Calculated properties

1. TaNiGa (F-43m): GGA-PBEsol volume 15.2 Å³/atom
2. D03 triiron aluminide, +2% (111) biaxial strain: LDA volume 11.1 Å³/atom